Simulation summary

Q: What does revTPSS give for TiTaCu$_5$Pt (Pmm2) (-3.6% biaxial strain parallel to (001))?
A: The density of states within about 0.2 eV of the Fermi level is 0.665 states/eV per atom.